Q: What does r2SCAN give for BiCdFSr (space group #129) (+2% axial strain along [110] at fixed cross-section)?
A: The E(ε) − E(0) is 2.017 meV/atom and the applied uniaxial stress (σ > 0 for tension) is 1.284 GPa.

Q: What does r2SCANh give for Si3Sn (space group #156) (uniaxially strained by -1% along [0001])?
A: The calculated band-gap energy is 0.60 eV.

Q: What does r2SCAN give for SrAu2InSn (space group Imm2)?
A: The electronic DOS in a window of about ±0.2 eV centered on the Fermi energy is 0.446 states/eV per atom.

Q: What does DD-RSH-CAM give for LaZrBiO6 (space group P312)?
A: The calculated E_g (direct) is 4.720 eV.